Task: estimate the r²SCAN result for Zr3As (P42/n).
Answer: density 6.97 g/cm³, energy above competing phases -48 meV/atom, cohesive energy 5.82 eV/atom and states at Fermi level 0.68 per eV per atom

Task: estimate the r²SCAN result for Sc2La2BaO7 (P42/mnm).
Answer: density 5.85 g/cm³, energy above competing phases -25 meV/atom and cohesive energy 6.84 eV/atom

Q: What does r²SCAN give for full-Heusler SnPd2Sc?
A: The density is 8.93 g/cm³, the energy above competing phases is -36 meV/atom, the cohesive energy is 4.74 eV/atom and the states at Fermi level is 0.42 per eV per atom.

Q: What does vdW-DF-cx give for In2MgCu2S5 (Cm)?
A: The density is 4.20 g/cm³ and the energy above competing phases is 35 meV/atom.

Task: estimate the r2SCAN+U result for KNiSbO4 (Cm).
Answer: density 4.66 g/cm³ and energy above competing phases 38 meV/atom

Q: What does r²SCAN give for Y4GeTe3 (Pm-3m)?
A: The density is 5.93 g/cm³, the energy above competing phases is 74 meV/atom, the cohesive energy is 4.85 eV/atom and the states at Fermi level is 0.33 per eV per atom.

Task: estimate the r²SCAN result for AgZrSc2 (Fm-3m).
Answer: density 5.55 g/cm³, energy above competing phases 205 meV/atom and states at Fermi level 0.52 per eV per atom

Q: What does r2SCAN+rVV10 give for Cs2SiSe2S (C2/m)?
A: The density is 3.80 g/cm³, the energy above competing phases is -3 meV/atom and the cohesive energy is 3.72 eV/atom.

Task: estimate the r2SCAN+rVV10 result for CuGaBr4 (P-42c).
Answer: density 4.49 g/cm³, energy above competing phases -27 meV/atom and cohesive energy 2.94 eV/atom

Task: estimate the r²SCAN result for LiSiON (Pca21).
Answer: density 2.76 g/cm³, energy above competing phases -15 meV/atom and cohesive energy 5.51 eV/atom

Task: estimate the r²SCAN result for Zr3SrN4 (R-3m).
Answer: density 6.55 g/cm³, energy above competing phases 8 meV/atom, cohesive energy 6.51 eV/atom and states at Fermi level 0.21 per eV per atom

Q: What does r2SCAN+rVV10 give for Bi2FeLu6 (P-62m)?
A: The density is 10.98 g/cm³, the energy above competing phases is -24 meV/atom, the cohesive energy is 4.62 eV/atom and the states at Fermi level is 0.58 per eV per atom.

Q: What does r2SCAN+rVV10 give for CuPd6Mn2 (P42/mnm)?
A: The density is 10.48 g/cm³, the energy above competing phases is 3 meV/atom, the cohesive energy is 4.53 eV/atom and the states at Fermi level is 0.33 per eV per atom.

Q: What does r²SCAN give for TaTi3C4 (Pm-3m)?
A: The density is 7.44 g/cm³, the energy above competing phases is 0 meV/atom, the cohesive energy is 7.51 eV/atom and the states at Fermi level is 0.21 per eV per atom.

Task: estimate the r²SCAN result for FeMoSi (Pnma).
Answer: density 7.63 g/cm³, energy above competing phases 31 meV/atom, cohesive energy 5.29 eV/atom and states at Fermi level 0.52 per eV per atom

Task: estimate the r²SCAN result for VTi3C4 (Cmmm).
Answer: density 5.14 g/cm³, energy above competing phases 14 meV/atom, cohesive energy 7.02 eV/atom and states at Fermi level 0.29 per eV per atom

As measured, La2O2S (P-3m1) has a density of 5.81 g/cm³ (hexagonal).
Task: estimate the r²SCAN result for hexagonal La2O2S (P-3m1).
Answer: density 5.72 g/cm³, energy above competing phases -120 meV/atom and cohesive energy 6.76 eV/atom

Q: What does r²SCAN give for Y2HfO5 (Pnma)?
A: The density is 7.75 g/cm³, the energy above competing phases is 31 meV/atom and the cohesive energy is 7.44 eV/atom.

Q: What does r2SCAN+rVV10 give for ordered Hg0.5Cd0.5Te (P-4m2)?
A: The density is 6.80 g/cm³, the energy above competing phases is 5 meV/atom and the cohesive energy is 2.10 eV/atom.

Task: estimate the r2SCAN+rVV10 result for ordered InAs0.5P0.5 (P-4m2).
Answer: density 5.20 g/cm³, energy above competing phases 5 meV/atom and cohesive energy 3.33 eV/atom

Task: estimate the r²SCAN result for V3Ti4 (R-3m).
Answer: density 5.04 g/cm³, energy above competing phases 22 meV/atom, cohesive energy 4.67 eV/atom and states at Fermi level 0.98 per eV per atom

Task: estimate the r2SCAN+D4 result for P2Te3 (R-3m).
Answer: density 5.66 g/cm³ and energy above competing phases 195 meV/atom

Q: What does r²SCAN give for Rh3S8 (R-3)?
A: The density is 5.11 g/cm³, the energy above competing phases is -27 meV/atom, the cohesive energy is 4.12 eV/atom and the states at Fermi level is 0.41 per eV per atom.

Q: What does r2SCAN+U give for Mo2GaNiO8 (P1)?
A: The density is 5.87 g/cm³ and the energy above competing phases is 36 meV/atom.